Calculated properties

With GFN1-xTB (tight binding), we obtain for tetragonal Ag8Ga (I4/mmm) a volume of 19 Å³/atom.
With r²SCAN, we obtain for cubic ScAuLiAl (F-43m) a volume of 16 Å³/atom.
With PET-OMat-S (machine-learned potential), we obtain for orthorhombic MnRu5Co6 (Cmmm) (remark: without LO-TO splitting) a highest zone-center phonon frequency of 244 cm-1.
Calculations on monoclinic Pd6Co (C2/m) with MACE-MPA-0 (machine-learned potential) yield a bulk modulus of 157 GPa.